| Compound | Symmetry | Case | Functional | Remark | Result |
|---|---|---|---|---|---|
| Cd2Al7GeAs8S2 | Cm | far pair | DFT (r2SCAN) | doubtful: the reference from which the result counts may be unsound | pair association energy (negative favors association) -0.016 eV |
| BaPt2GeBi | P21/m | (010) surface, 7.0 Å film | HISS+SOC | - | work function Φ 3.53 eV |
| ordered Zr0.5Ti0.5Zn2 | #216 | neutral Zn vacancy, 24-atom supercell | PBEsol+DMFT | - | largest screened d-shell local moment in the paramagnetic phase 1.185 Bohr magnetons; highest instantaneous on-site magnetic moment of the d electrons 1.999 Bohr magnetons |
| magnesium lanthanum rhodium germanide (MgLa2Rh3Ge4) | #115 | K on the La site, 1 of 8 replaced | hybrid DFT (HSE06) | - | DOS within ~0.4 eV of E_F 0.482 states/eV per atom |
| TaNb3W8 | Cm | - | DFT (r2SCAN) | - | average nearest-neighbor distance around Ta (CN = 8) 2.794 Å; average nearest-neighbor distance around Nb (CN = 8) 2.794 Å |
| AsO12Sb3Zn6 | #7 | - | DFT-PBEsol | - | atomic volume 15.8 A^3/atom |
| yttrium boride (YB) | #63 | - | PET-MAD-S 1.6 (machine-learned potential) | - | atomic volume 18.1 A^3/atom |
| barium sulphate (BaSO4) | #62 | neutral S vacancy, 48-atom supercell | r²SCAN+D3(BJ) | - | net magnetic moment of the simulation cell (spin only) 6 Bohr magnetons; maximum local spin moment 1.527 Bohr magnetons |
| molybdenum manganese gallium carbide (MoMnGaC) | #186 | B on the C site, 1 of 8 replaced | DFT-PBEsol | - | DOS within ~0.4 eV of E_F 0.526 states/eV per atom; spin polarization near the Fermi level -23.49 %; net magnetic moment of the simulation cell (spin only) 16.09 Bohr magnetons; maximum local spin moment 1.889 Bohr magnetons |
| hafnium gallium carbide (Hf2GaC) | #166 | - | hybrid DFT (HSE06) | - | DOS within ~0.2 eV of E_F 0.231 states/eV per atom; ⟨v_F⟩ 7.219 10⁵ m/s |
| hafnium telluride (HfTe) | #129 | Bi on the Hf site, 1 of 16 replaced | HSE06+D3(BJ) | doubtful: it relaxed to a cell whose proportions differ from the given one's by over 8% | substitution energy E_sub 2.41 eV |
| CScSeY | #186 | - | DFT-PBEsol | - | atomic volume 17.7 A^3/atom |
| In3Ga3Al2As8 | R3m | neutral As vacancy (site 4 of 8), 64-atom cell | r²SCAN+D3(BJ)-ATM | doubtful | net magnetic moment of the simulation cell (spin only) 0.356 Bohr magnetons; maximum local spin moment 0.048 Bohr magnetons |
| Sc3Se2Te2 | #12 | (110) surface plane, 11.1 Å thick film | DFT (r2SCAN) | - | surface energy 0.64 J m⁻² |
| Al5As4N | #8 | - | r²SCAN+D4 | doubtful | hole conductivity effective mass (directional harmonic mean) 0.454 m0 |
| As5La8S3 | #166 | neutral La interstitial, pure-element reservoirs, 32-atom supercell | PET-OMAD-S (machine-learned potential) | - | formation energy 2.13 eV |